HSE06 run on interstitial hydrogen near the interface of a pseudomorphic Si0.5Ge0.5 layer on Si(001), 1.4 Å into the Si from interface 1, bonded to 2 Si at charge +1, bonded to 1 Si at charge -1 (remark: one site in one model; this method missed its lab check) finished: one third of the trace of the 29Si hyperfine tensor A, atom with the most spin, charge state 0 = -107.4 MHz
r2SCAN run on amorphous In-Ga-Zn oxide (In:Ga:Zn = 10:1:1), In atom (bonded to 5 O; to 6 O without the defect; 2.37 Å from the defect) at an O vacancy holding one H (charge -1; as H on metal; the missing O was bonded to 3 In; nearest metals In at 2.1 Å, In at 2.2 Å, In at 2.4 Å, Ga at 2.9 Å and In at 3.5 Å) (remark: such values missed their lab check, which had only other elements; a learned potential made the glass; it may ionize in a larger cell; metals trap two of the electrons, and in HSE06 such forms are almost never as stable as charge +1; includes a lasting rearrangement of the glass; the sign means little, as η is near 1) finished: ¹¹⁵In NQCC (C_Q) = 179 MHz, asymmetry η_Q of the quadrupole coupling tensor = 0.95
HSE06 ΔSCF on r2SCAN geometries run on monoclinic ZrO2 (P21/c), C on O's site, charge -2, on the O site with 4 Zr at 2.15 to 2.27 Å, atom: O with 3 Zr at 2.01 to 2.19 Å, 2.6 Å from the defect (remark: such values missed their lab check) finished: ΔE_B(O 1s) relative to the same site in the perfect lattice = -0.68 eV, O 1s XPS chemical shift vs. the mean of all oxygen sites in the defect-free crystal = -0.93 eV
B2GP-PLYP-D3(BJ)//ωB97X-D3(BJ) run on gaseous CrO3, name: chromium trioxide (remark: not checked against measurements; the double hybrid and the other functionals disagree; an electronic state is unsure) finished: vertical IP = 15.43 eV
r2SCAN ΔSCF on r2SCAN+rVV10 geometries run on bare Ru(0001), Br atom (bonded to Hf, and to 3 Ru of the surface; one of 2 alike) of intact adsorbed HfBr4, coverage 0.99 per nm² (remark: its lab check passed, but had no case like this) finished: Br 3d5/2 core-level binding energy (CLBE, Fermi-level reference, aligned to one measured peak) = 69.70 eV
HSE06 run on 4H-SiC, cadmium-on-carbon substitution (CdC), on the 2b site with 4 Si neighbours at a mean 1.88 Å (remark: a further charge may be stable; a charge may not be stable) finished: lowest value of q among the stable charge states = -2 e
CCSD(T)//ωB97X-D3(BJ) run on I⁺ fragment ion production via e⁻ + SiHClI → SiHCl + I⁺ + 2e⁻ in the gas phase (remark: not checked against measurements) finished: thermodynamic threshold (T = 0 K) = 12.06 eV
HISS run on V_O near the a-HfO2/a-SiO2 interface, 2.0 Å into the amorphous HfO2 from interface 1, total charge 0, reaction: among the atoms of the O vacancy + H2, a step that breaks Hf-H, Hf-O, Hf-H, Hf-O, Hf-O and Hf-H and forms Hf-O, Hf-H, Hf-O, Hf-O, Hf-O, Hf-O, Hf-H, Hf-H and O-Si (remark: one path at one site in one model; a more direct path may be much lower; may include a change elsewhere in the stack; not checked against measurements) finished: transition-state energy, E_TS, with the bare neutral site and H2 in the gas phase as the energy zero = -0.39 eV
RPA+rSE@PBEsol//r2SCAN+rVV10 run on EtSH adsorbed on Si(111), with one H on each top Si atom, coverage 0.87 per nm², intact (remark: not checked against measurements) finished: adsorption energy (negative if bound) = -0.25 eV
B2GP-PLYP-D3(BJ)//ωB97X-D3(BJ) run on dissociative attachment process e + WBr4 → Br + WBr3⁻ in the gas phase (remark: not checked against measurements) finished: thermodynamic threshold (T = 0 K) = 1.51 eV
rev-vdW-DF2 run on CH3O adsorbed on Mo(111), 1.2 nm² cell finished: work function Φ at 0.8 nm⁻² = 3.98 eV, q_Bader per adsorbate (average, 0.8 nm⁻²) = -0.64 e, work function Φ at 3.3 nm⁻² = 3.34 eV, q_Bader per adsorbate (average, 3.3 nm⁻²) = -0.65 e, work function Φ at 5.8 nm⁻² = 2.86 eV, q_Bader per adsorbate (average, 5.8 nm⁻²) = -0.65 e
r2SCAN+rVV10 run on wurtzite GaN co-doped with Zn (8.33% of cation sites) and Hf (8.33% of cation sites), (0001) film at 0% biaxial strain, one quasi-random Ga40Zn4Hf4N48 cell finished: average Born effective charge of N perpendicular to the c axis = -2.68 e, average Born effective charge of N along the c axis = -2.85 e
r2SCAN ΔSCF on r2SCAN+rVV10 geometries run on bare Rh(111), Si atom (in C6H18N3Si; bonded to 3 N, and to 2 Rh of the surface) of reacted SiH(NMe2)3 (split into C6H18N3Si (on Rh) and H (on Rh)), coverage 1.01 per nm² (remark: its lab check passed, but had no case like this; other products may be lower) finished: Si 2p3/2 core-level binding energy (CLBE, Fermi-level reference, aligned to one measured peak) = 100.78 eV
RPBE + transition-state theory with r2SCAN vibrations run on CaSi (Cmcm, orthorhombic), 0.2 at.% excess Si (remark: the same calculation in r2SCAN missed its lab check on diffusion in compounds; a lower path may exist) finished: E_a of the net-transport (non-tracer) diffusivity of Ca along b at 300 °C = 0.89 eV, base-10 logarithm of the net-transport diffusion coefficient of calcium along [010], as distinct from its tracer value, in cm²/s at 100 °C = -17.3, base-10 logarithm of the net-transport diffusion coefficient of calcium along [010], as distinct from its tracer value, in cm²/s at 300 °C = -13.0, base-10 logarithm of the net-transport diffusion coefficient of calcium along [010], as distinct from its tracer value, in cm²/s at 400 °C = -11.9
transition-state theory on r2SCAN+rVV10 run on Cu2O(100) with 5.6 bridging OH per 100 Å² (model for the native oxide on copper), reaction C4H10O3P* + H2O → BuPO3H2 + OH* at a full inhibitor layer of butylphosphonic acid (bound by BuPO3H2 + OH* → PC4H10O3* + H2O; 5.6 per nm²), 1.43 nm² cell, gas at 10 Pa (remark: this method missed its lab check on layers' densities and losses; a higher saddle may lie on the way) finished: Arrhenius activation energy of the surface reaction starting from the adsorbed state at 250 °C = 1.19 eV, log10 A (s⁻¹), reaction from the adsorbed state, 250 °C = 9.8, log10 of the rate constant from the adsorbed state in s⁻¹ at 250 °C = -1.7, log k_b (base 10, backward reaction, s⁻¹) at 250 °C = 9.9, log10 of the reaction probability per surface collision at 250 °C = -14.7
ωB97M-V/C-PCM//B3LYP-D4 run on HF2⁻-induced rupture of the Ge–Ge bond in the model SiGe cluster GeH(SiH3)2-GeH3 in water, 3 further explicit waters, etchant at 1 mol/L, direct path with no adduct (remark: this method missed its lab check; the change with temperature is unreliable; ωB97M-V's barriers for Ge and SiGe are far above those from measured etch rates) finished: log₁₀(k_TST/s⁻¹) per bond (80 °C, [etchant] = 1 M) = -12.5
LDA on r2SCAN+rVV10 geometries run on free-standing (110) film of 3 cation layers cut from zinc blende (F-43m) AlN, indexed on a 4.4 × 4.4 × 4.4 Å cell, bare (remark: not checked against measurements) finished: E_surf (mean of both faces) = 2.69 J/m2, energy difference ΔE relative to the bulk P63mc wurtzite polymorph = 1549.0 meV per cation, energy of the crystal that it was cut from relative to the bulk wurtzite (P63mc) phase = 45.3 meV per cation, abs(E_vac(top face) − E_vac(bottom face)) = 0.00 eV
HSE06 run on Na substitutional at the Sn site of freestanding single-layer 1T-SnS2 (remark: the same atoms are lower as another defect; such sites, shapes and spins missed their lab check) finished: total spin magnetisation (q = -2) = 1 μB
HSE06 on r2SCAN geometries run on low-density amorphous InGaZnO4 (5.53 g/cm³), O atom (bonded to 1 In, 1 Ga and 1 Zn at 1.86 to 2.11 Å), defect-free, quenched sample 7 (remark: such values missed their lab check; a learned potential made the glass) finished: ¹⁷O quadrupole coupling C_Q (eQV_zz/h) = 4.60 MHz
harmonic transition-state theory on RPBE//rev-vdW-DF2 run on surface reaction Al(N(CH3)2)(CH3)(ads) → Al(CH3)(ads) + N(CH3)2(ads) on the Al termination of Al3Ta(110) finished: log10(k_f/s⁻¹) at 200 °C = 4.0, log10(k_f/s⁻¹) at 300 °C = 5.6, log10(k_f/s⁻¹) at 400 °C = 6.8, log10 of the reverse rate coefficient in s⁻¹ per surface site at 300 °C, for unit coverages of the reacting species = 8.7
RPBE-D3//r2SCAN+rVV10 run on aniline adsorbed on bare monoclinic HfO2(001), coverage 0.95 per nm², intact (remark: the surface is metastable, as it has a lower form) finished: adsorption energy (negative if bound) = -1.34 eV
B2GP-PLYP-D3(BJ)//ωB97X-D3(BJ) run on gas-phase ion-pair formation e⁻ + AlH3(OMe2) → AlH2(OMe2)⁺ + H⁻ + e⁻ (remark: not checked against measurements) finished: thermodynamic threshold (T = 0 K) = 8.29 eV
B2GP-PLYP-D3(BJ)//ωB97X-D3(BJ) run on gas-phase ion-pair formation e⁻ + AlH(NHtBu) → AlH⁻ + NHtBu⁺ (rearranged) + e⁻ (remark: not checked against measurements) finished: thermodynamic threshold (T = 0 K) = 7.67 eV
ωB97X-D3(BJ) run on gaseous Al(vinyl)2⁺, singlet, cation of: divinylaluminium finished: central atom–ligand distance d(Al–C) = 1.889 Å, ∠C–Al–C = 177 deg